{"formula": "interstitial H in amorphous In-Ga-Zn oxide (In:Ga:Zn = 3:1:1)", "case": "mean over sites", "xc": "HSE06 (relaxed in HSE06) + transition-state theory with r2SCAN prefactors", "remark": "a learned potential made the glass; not checked against measurements", "log10 of the proton hop rate (s⁻¹) to another O, lowest-barrier hop, charge state +1, 100 °C": 5.7, "log10 of the proton hop rate (s⁻¹) to another O, lowest-barrier hop, charge state +1, 250 °C": 7.8, "log10 of the proton hop rate (s⁻¹) to another O, lowest-barrier hop, charge state +1, 400 °C": 8.9}
{"formula": "O vacancy binding two H atoms in amorphous Ga-Zn-O (Ga:Zn = 2:1)", "case": "averaged across sites", "xc": "HSE06 (relaxed in HSE06) + transition-state theory with r2SCAN prefactors", "remark": "a learned potential made the glass; not checked against measurements", "common logarithm of the jump frequency in s⁻¹ for the lowest-barrier H migration step among metal cations, charge state 0, at 100 °C": 2.1, "common logarithm of the jump frequency in s⁻¹ for the lowest-barrier H migration step among metal cations, charge state 0, at 250 °C": 5.3, "common logarithm of the jump frequency in s⁻¹ for the lowest-barrier H migration step among metal cations, charge state 0, at 400 °C": 7.0}
{"formula": "amorphous In-Zn-O (In:Zn = 1:1) containing one interstitial H2 molecule", "case": "mean over sites beside voids", "xc": "r2SCAN + transition-state theory", "remark": "a learned potential made the glass; not checked against measurements", "log₁₀(k/s⁻¹) of the lowest-barrier H2 migration hop at 100 °C, q = 0": -3.3, "log₁₀(k/s⁻¹) of the lowest-barrier H2 migration hop at 250 °C, q = 0": 1.1, "log₁₀(k/s⁻¹) of the lowest-barrier H2 migration hop at 400 °C, q = 0": 3.6}
{"formula": "an O vacancy holding one H in amorphous In-Ga-Zn oxide (In:Ga:Zn = 1:1:2)", "case": "mean over sites", "xc": "HSE06 (relaxed in HSE06) + transition-state theory with r2SCAN prefactors", "remark": "a learned potential made the glass; not checked against measurements", "log10 k_hop(100 °C) in s⁻¹, minimum-Ea transfer of H from a metal cation to a lattice oxygen giving OH, charge state +1": -2.0, "log10 k_hop(250 °C) in s⁻¹, minimum-Ea transfer of H from a metal cation to a lattice oxygen giving OH, charge state +1": 2.3, "log10 k_hop(400 °C) in s⁻¹, minimum-Ea transfer of H from a metal cation to a lattice oxygen giving OH, charge state +1": 4.8}
{"formula": "interstitial H2 molecule in a-InGaZnO of composition In:Ga:Zn = 5:1:3", "case": "mean over sites beside voids", "xc": "HISS + transition-state theory with r2SCAN prefactors", "remark": "a learned potential made the glass; not checked against measurements", "log₁₀(k/s⁻¹), H2 to M–H + hydroxyl via the lowest barrier, charge state 0, 100 °C": 5.8, "log₁₀(k/s⁻¹), H2 to M–H + hydroxyl via the lowest barrier, charge state 0, 250 °C": 7.6, "log₁₀(k/s⁻¹), H2 to M–H + hydroxyl via the lowest barrier, charge state 0, 400 °C": 8.6}
{"formula": "single hydrogen atom at an oxygen vacancy site in amorphous In-Ga-Zn oxide, cation ratio In:Ga:Zn = 1:4:1", "case": "averaged across sites", "xc": "HSE06 + transition-state theory with r2SCAN prefactors", "remark": "a learned potential made the glass; not checked against measurements", "common logarithm of the jump frequency in s⁻¹ for the lowest-barrier H migration step among metal cations, charge state +1, at 100 °C": -13.6, "common logarithm of the jump frequency in s⁻¹ for the lowest-barrier H migration step among metal cations, charge state +1, at 250 °C": -5.8, "common logarithm of the jump frequency in s⁻¹ for the lowest-barrier H migration step among metal cations, charge state +1, at 400 °C": -1.6}
{"formula": "interstitial H in non-crystalline In-Ga oxide of metal ratio In:Ga = 1:1", "case": "averaged across sites", "xc": "HISS + transition-state theory with r2SCAN prefactors", "remark": "a learned potential made the glass; not checked against measurements", "log10 of the proton hop rate (s⁻¹) to another O, lowest-barrier hop, charge state +1, 100 °C": 3.3, "log10 of the proton hop rate (s⁻¹) to another O, lowest-barrier hop, charge state +1, 250 °C": 6.0, "log10 of the proton hop rate (s⁻¹) to another O, lowest-barrier hop, charge state +1, 400 °C": 7.4}
{"formula": "O vacancy binding two H atoms in amorphous In-Ga-O (In:Ga = 1:2)", "case": "averaged across sites", "xc": "DD-PBE0 + transition-state theory with r2SCAN prefactors", "remark": "a learned potential made the glass; not checked against measurements; a larger cell would probably lower r2SCAN's barrier at some sites", "lg of the lowest-barrier 2 metal–H → H2 rate in s⁻¹, 0 charge state, 100 °C": -11.8, "lg of the lowest-barrier 2 metal–H → H2 rate in s⁻¹, 0 charge state, 250 °C": -4.4, "lg of the lowest-barrier 2 metal–H → H2 rate in s⁻¹, 0 charge state, 400 °C": -0.2}
{"formula": "interstitial H2 molecule in a-InGaZnO of composition In:Ga:Zn = 10:1:1", "case": "mean over sites beside voids", "xc": "HSE06 + transition-state theory with r2SCAN prefactors", "remark": "a learned potential made the glass; not checked against measurements", "log₁₀(k/s⁻¹), H2 to M–H + hydroxyl via the lowest barrier, charge state 0, 100 °C": 7.1, "log₁₀(k/s⁻¹), H2 to M–H + hydroxyl via the lowest barrier, charge state 0, 250 °C": 8.5, "log₁₀(k/s⁻¹), H2 to M–H + hydroxyl via the lowest barrier, charge state 0, 400 °C": 9.3}
{"formula": "V_O+H complex in a-InGaO with In:Ga = 1:5", "case": "averaged across sites", "xc": "DD-PBE0 + transition-state theory with r2SCAN prefactors", "remark": "a learned potential made the glass; not checked against measurements", "common logarithm of the jump frequency in s⁻¹ for the lowest-barrier H migration step among metal cations, charge state +1, at 100 °C": -7.0, "common logarithm of the jump frequency in s⁻¹ for the lowest-barrier H migration step among metal cations, charge state +1, at 250 °C": -1.2, "common logarithm of the jump frequency in s⁻¹ for the lowest-barrier H migration step among metal cations, charge state +1, at 400 °C": 2.0}
{"formula": "an O vacancy holding two H in amorphous In2O3", "case": "mean over sites", "xc": "HISS + transition-state theory with r2SCAN prefactors", "remark": "a learned potential made the glass; not checked against measurements; in r2SCAN it would probably ionise first at some sites", "common logarithm of the lowest-barrier rate per second for one of two metal-bound H moving to form a hydroxyl, the other H staying on metal, q = 0, 100 °C": -4.7, "common logarithm of the lowest-barrier rate per second for one of two metal-bound H moving to form a hydroxyl, the other H staying on metal, q = 0, 250 °C": 0.4, "common logarithm of the lowest-barrier rate per second for one of two metal-bound H moving to form a hydroxyl, the other H staying on metal, q = 0, 400 °C": 3.3}
{"formula": "an O vacancy holding two H in amorphous InGaZnO4 of low density (5.24 g/cm³)", "case": "mean over sites", "xc": "HSE06 (relaxed in HSE06) + transition-state theory with r2SCAN prefactors", "remark": "a learned potential made the glass; not checked against measurements", "common logarithm of the jump frequency in s⁻¹ for the lowest-barrier H migration step among metal cations, charge state 0, at 100 °C": 2.7, "common logarithm of the jump frequency in s⁻¹ for the lowest-barrier H migration step among metal cations, charge state 0, at 250 °C": 5.6, "common logarithm of the jump frequency in s⁻¹ for the lowest-barrier H migration step among metal cations, charge state 0, at 400 °C": 7.2}
{"formula": "amorphous In-Ga-O (In:Ga = 3:1) containing one interstitial H2 molecule", "case": "mean over sites beside voids", "xc": "r2SCAN + transition-state theory", "remark": "a learned potential made the glass; not checked against measurements", "log₁₀(k/s⁻¹), H2 to M–H + hydroxyl via the lowest barrier, charge state 0, 100 °C": 5.8, "log₁₀(k/s⁻¹), H2 to M–H + hydroxyl via the lowest barrier, charge state 0, 250 °C": 7.7, "log₁₀(k/s⁻¹), H2 to M–H + hydroxyl via the lowest barrier, charge state 0, 400 °C": 8.8}
{"formula": "interstitial H in non-crystalline Ga-Zn oxide of metal ratio Ga:Zn = 1:1", "case": "averaged across sites", "xc": "HSE06 (relaxed in HSE06) + transition-state theory with r2SCAN prefactors", "remark": "a learned potential made the glass; not checked against measurements; in r2SCAN it would probably ionise first at some sites", "common logarithm of the jump frequency in s⁻¹ for the lowest-barrier H migration step among metal cations, charge state -1, at 100 °C": 2.5, "common logarithm of the jump frequency in s⁻¹ for the lowest-barrier H migration step among metal cations, charge state -1, at 250 °C": 5.5, "common logarithm of the jump frequency in s⁻¹ for the lowest-barrier H migration step among metal cations, charge state -1, at 400 °C": 7.2}
{"formula": "O vacancy with two H inside, in amorphous InGaZnO (cation ratio In:Ga:Zn = 1:3:6)", "case": "averaged across sites", "xc": "HSE06 (relaxed in HSE06) + transition-state theory with r2SCAN prefactors", "remark": "a learned potential made the glass; not checked against measurements; a larger cell would probably lower r2SCAN's barrier at some sites", "lg of the lowest-barrier 2 metal–H → H2 rate in s⁻¹, 0 charge state, 100 °C": -4.0, "lg of the lowest-barrier 2 metal–H → H2 rate in s⁻¹, 0 charge state, 250 °C": 1.0, "lg of the lowest-barrier 2 metal–H → H2 rate in s⁻¹, 0 charge state, 400 °C": 3.7}
{"formula": "molecule of H2 occupying an interstice of the amorphous Ga2O3 network", "case": "mean over sites beside voids", "xc": "HSE06 (relaxed in HSE06) + transition-state theory with r2SCAN prefactors", "remark": "a learned potential made the glass; not checked against measurements", "log₁₀(k/s⁻¹) of the lowest-barrier H2 migration hop at 100 °C, q = 0": -7.6, "log₁₀(k/s⁻¹) of the lowest-barrier H2 migration hop at 250 °C, q = 0": -2.0, "log₁₀(k/s⁻¹) of the lowest-barrier H2 migration hop at 400 °C, q = 0": 1.0}
{"formula": "interstitial H2 molecule in a-InGaZnO of composition In:Ga:Zn = 1:2:1", "case": "mean over sites beside voids", "xc": "r2SCAN + transition-state theory", "remark": "a learned potential made the glass; not checked against measurements", "log₁₀(k/s⁻¹), H2 to M–H + hydroxyl via the lowest barrier, charge state 0, 100 °C": 5.3, "log₁₀(k/s⁻¹), H2 to M–H + hydroxyl via the lowest barrier, charge state 0, 250 °C": 7.1, "log₁₀(k/s⁻¹), H2 to M–H + hydroxyl via the lowest barrier, charge state 0, 400 °C": 8.1}
{"formula": "oxygen vacancy (V_O) in amorphous indium gallium zinc oxide with In:Ga:Zn = 1:1:4", "case": "averaged across sites", "xc": "HSE06 + transition-state theory with r2SCAN prefactors", "remark": "a learned potential made the glass; not checked against measurements", "common logarithm of the vacancy jump frequency in s⁻¹ over the lowest barrier, charge state +2, at 100 °C": 4.7, "common logarithm of the vacancy jump frequency in s⁻¹ over the lowest barrier, charge state +2, at 250 °C": 7.1, "common logarithm of the vacancy jump frequency in s⁻¹ over the lowest barrier, charge state +2, at 400 °C": 8.5}
{"formula": "an O vacancy holding two H in amorphous In-Zn oxide (In:Zn = 1:2)", "case": "mean over sites", "xc": "HSE06 + transition-state theory with r2SCAN prefactors", "remark": "a learned potential made the glass; not checked against measurements; a larger cell would probably lower r2SCAN's barrier at some sites", "common logarithm of the lowest-barrier rate per second for one of two metal-bound H moving to form a hydroxyl, the other H staying on metal, q = 0, 100 °C": -1.2, "common logarithm of the lowest-barrier rate per second for one of two metal-bound H moving to form a hydroxyl, the other H staying on metal, q = 0, 250 °C": 2.8, "common logarithm of the lowest-barrier rate per second for one of two metal-bound H moving to form a hydroxyl, the other H staying on metal, q = 0, 400 °C": 5.1}
{"formula": "O vacancy binding two H atoms in amorphous In-Zn-O (In:Zn = 5:1)", "case": "averaged across sites", "xc": "HSE06 (relaxed in HSE06) + transition-state theory with r2SCAN prefactors", "remark": "a learned potential made the glass; not checked against measurements", "common logarithm of the jump frequency in s⁻¹ for the lowest-barrier H migration step among metal cations, charge state 0, at 100 °C": 3.6, "common logarithm of the jump frequency in s⁻¹ for the lowest-barrier H migration step among metal cations, charge state 0, at 250 °C": 6.3, "common logarithm of the jump frequency in s⁻¹ for the lowest-barrier H migration step among metal cations, charge state 0, at 400 °C": 7.9}
{"formula": "an O vacancy holding two H in amorphous In-Ga-Zn oxide (In:Ga:Zn = 2:1:1)", "case": "mean over sites", "xc": "DD-PBE0 + transition-state theory with r2SCAN prefactors", "remark": "a learned potential made the glass; not checked against measurements", "common logarithm of the lowest-barrier rate per second for one of two metal-bound H moving to form a hydroxyl, the other H staying on metal, q = 0, 100 °C": 0.6, "common logarithm of the lowest-barrier rate per second for one of two metal-bound H moving to form a hydroxyl, the other H staying on metal, q = 0, 250 °C": 4.1, "common logarithm of the lowest-barrier rate per second for one of two metal-bound H moving to form a hydroxyl, the other H staying on metal, q = 0, 400 °C": 6.2}
{"formula": "an O vacancy in amorphous In-Ga-Zn oxide (In:Ga:Zn = 2:3:1)", "case": "mean over sites", "xc": "HSE06 (relaxed in HSE06) + transition-state theory with r2SCAN prefactors", "remark": "a learned potential made the glass; not checked against measurements", "common logarithm of the vacancy jump frequency in s⁻¹ over the lowest barrier, charge state +2, at 100 °C": 4.1, "common logarithm of the vacancy jump frequency in s⁻¹ over the lowest barrier, charge state +2, at 250 °C": 6.7, "common logarithm of the vacancy jump frequency in s⁻¹ over the lowest barrier, charge state +2, at 400 °C": 8.0}
{"formula": "V_O+H complex in a-GaZnO with Ga:Zn = 1:2", "case": "averaged across sites", "xc": "r2SCAN + transition-state theory", "remark": "a learned potential made the glass; not checked against measurements", "common logarithm of the jump frequency in s⁻¹ for the lowest-barrier H migration step among metal cations, charge state +1, at 100 °C": -10.3, "common logarithm of the jump frequency in s⁻¹ for the lowest-barrier H migration step among metal cations, charge state +1, at 250 °C": -3.5, "common logarithm of the jump frequency in s⁻¹ for the lowest-barrier H migration step among metal cations, charge state +1, at 400 °C": 0.3}
{"formula": "interstitial H2 molecule in a-InGaZnO of composition In:Ga:Zn = 4:1:1", "case": "mean over sites beside voids", "xc": "DD-PBE0 + transition-state theory with r2SCAN prefactors", "remark": "a learned potential made the glass; not checked against measurements", "log₁₀(k/s⁻¹), H2 to M–H + hydroxyl via the lowest barrier, charge state 0, 100 °C": 6.1, "log₁₀(k/s⁻¹), H2 to M–H + hydroxyl via the lowest barrier, charge state 0, 250 °C": 7.8, "log₁₀(k/s⁻¹), H2 to M–H + hydroxyl via the lowest barrier, charge state 0, 400 °C": 8.8}